Calculated properties

Task: estimate the PBEsol ΔSCF on r2SCAN+rVV10 geometries result for a surface Al atom (bonded to 3 N, and to S of the adsorbate; level with the adsorbate-free surface's top heavy atom; Al-N 1.80 to 1.92 Å, Al-adsorbate S 2.54 Å) beside reacted EtSH (split into C2H5S (on Al) and H (on N)) on clean (101̄0) surface of AlN (adsorbed at a surface density of 1.08 × 10¹⁴ per cm²) (remark: its lab check passed, but had no case like this; its calibration, in a metal, may not carry over; other products may be lower).
Answer: BE(Al 2p3/2) relative to E_vac of the surface prior to adsorption (single-line experimental calibration) 77.90 eV

Q: What does PBEsol ΔSCF on r2SCAN+rVV10 geometries give for a surface Al atom (bonded to 6 Ni and 4 Al, and to C of the adsorbate; level with the adsorbate-free surface's top heavy atom) beside reacted GaMe3 (split into C2H6Ga (on Ni) and CH3 (on Al and Ni)) on clean (110) surface of NiAl (adsorbed at a surface density of 1.08 × 10¹⁴ per cm²) (remark: its lab check passed, but had no case like this; its calibration, in a metal, may not carry over; other products may be lower)?
A: The Al 2p3/2 core-level binding energy (CLBE, Fermi-level reference, aligned to one measured peak) is 72.71 eV.

Q: What does PBEsol ΔSCF on r2SCAN+rVV10 geometries give for a surface Al atom (bonded to 6 Ru and 3 Al, and to F of the adsorbate; level with the adsorbate-free surface's top heavy atom) beside reacted ClF3 (split into Cl (on Al and Ru), F (on Al and Ru) and 2 × F (on Al)) on clean (110) surface of RuAl (adsorbed at a surface density of 1.00 × 10¹⁴ per cm²) (remark: its lab check passed, but had no case like this; its calibration, in a metal, may not carry over; other products may be lower)?
A: The Al 2p3/2 core-level binding energy (CLBE, Fermi-level reference, aligned to one measured peak) is 72.31 eV.

Q: What does r2SCAN ΔSCF on r2SCAN+rVV10 geometries give for an Al atom (in C2H5Al; bonded to C, and to 3 O of the surface) of reacted AlEt3 (split into C2H5Al (on O) and 2 × C2H5 (on Al)) on clean (0001)-oriented α-Al₂O₃ surface (adsorbed at a surface density of 0.73 × 10¹⁴ per cm²) (remark: its lab check passed, but had no case like this; its calibration, in a metal, may not carry over; other products may be lower)?
A: The BE(Al 2p3/2) relative to E_vac of the surface prior to adsorption (single-line experimental calibration) is 78.73 eV.

Q: What does RPBE ΔSCF on r2SCAN+rVV10 geometries give for an Al atom (in AlCl; bonded to Cl, and to 3 Co of the surface) of reacted AlCl3 (split into AlCl (on Co) and 2 × Cl (on Co)) on Co(0001) (clean surface) (adsorbed at a surface density of 1.19 × 10¹⁴ per cm²) (remark: its lab check passed, but had no case like this; its calibration, in a metal, may not carry over; other products may be lower)?
A: The Al 2p3/2 core-level binding energy (CLBE, Fermi-level reference, aligned to one measured peak) is 73.01 eV.

Q: What does PBEsol ΔSCF on r2SCAN+rVV10 geometries give for an Al atom (bonded to Cl, and to O of the surface) of intact adsorbed AlCl on α-cristobalite SiO₂ (101) with silanol number αOH = 4.9 nm⁻² (single silanols) (adsorbed at a surface density of 0.61 × 10¹⁴ per cm²) (remark: its lab check passed, but had no case like this; its calibration, in a metal, may not carry over; at best metastable, as a reacted form is lower)?
A: The BE(Al 2p3/2) relative to E_vac of the surface prior to adsorption (single-line experimental calibration) is 79.97 eV.

Q: What does RPBE ΔSCF on r2SCAN+rVV10 geometries give for a surface Al atom (bonded to 3 Al, and to 2 F of the adsorbate; 1.3 Å above the adsorbate-free surface's top heavy atom) beside the adsorbed product of the step MoF6 → MoF5* + F* on Al(111) (clean surface) (adsorbed at a surface density of 0.91 × 10¹⁴ per cm²) (remark: its lab check passed, but had no case like this; the product may have lower forms)?
A: The Al 2p3/2 core-level binding energy (CLBE, Fermi-level reference, aligned to one measured peak) is 73.87 eV and the Al 2p3/2 chemical shift referenced to the substrate's own Al 2p3/2 line is 1.22 eV.

Task: estimate the r2SCAN ΔSCF on r2SCAN+rVV10 geometries result for an Al atom (in C2H6Al; bonded to 2 C, and to 2 O of the surface) of reacted AlMe3 (split into C2H6Al (on O) and CH3 (on Mo)) on 0.5 ML O(3-fold hollow)/Mo(110)-(2×1) (adsorbed at a surface density of 0.89 × 10¹⁴ per cm²) (remark: its lab check passed, but had no case like this; its calibration, in a metal, may not carry over; other products may be lower).
Answer: Al 2p3/2 core-level binding energy (CLBE, Fermi-level reference, aligned to one measured peak) 73.18 eV

Task: estimate the r2SCAN ΔSCF on r2SCAN+rVV10 geometries result for an Al atom (in C4H10AlO; bonded to O and C, and to Co of the surface) of reacted AlMe2(OiPr) (split into C4H10AlO (on Co and Si) and CH3 (on Si)) on bare CoSi2(111), ending in a Si-Co-Si trilayer (coverage 0.91 per nm²) (remark: its lab check passed, but had no case like this; its calibration, in a metal, may not carry over; other products may be lower).
Answer: Al 2p3/2 core-level binding energy (CLBE, Fermi-level reference, aligned to one measured peak) 73.27 eV

Task: estimate the RPBE ΔSCF on r2SCAN+rVV10 geometries result for an Al atom (bonded to 3 F) of gaseous aluminium trifluoride (AlF3) (isolated molecule) (remark: its lab check passed, but lacked some of these elements; its calibration, in a metal, may not carry over).
Answer: aluminum 2p3/2 ionisation energy referred to the vacuum level and calibrated against one measured line 83.35 eV

Task: estimate the PBEsol ΔSCF on r2SCAN+rVV10 geometries result for an Al atom (in CH3Al; bonded to C, and to 3 Si of the surface) of reacted AlHMe2 (split into CH4Al (on Si) and CH3 (on Si)) on bare Si(100) slab with p(2×2) dimer buckling (adsorbed at a surface density of 0.85 × 10¹⁴ per cm²) (remark: its lab check passed, but had no case like this; its calibration, in a metal, may not carry over; other products may be lower).
Answer: BE(Al 2p3/2) relative to E_vac of the surface prior to adsorption (single-line experimental calibration) 78.40 eV

Task: estimate the PBEsol ΔSCF on r2SCAN+rVV10 geometries result for an Al atom (in CH3Al; bonded to C, and to 3 Ir of the surface) of reacted AlHMe2 (split into CH3Al (on Ir), H (on Ir) and CH3 (on Ir)) on Ir(111) (clean surface) (adsorbed at a surface density of 0.98 × 10¹⁴ per cm²) (remark: its lab check passed, but had no case like this; its calibration, in a metal, may not carry over; other products may be lower).
Answer: Al 2p3/2 core-level binding energy (CLBE, Fermi-level reference, aligned to one measured peak) 72.40 eV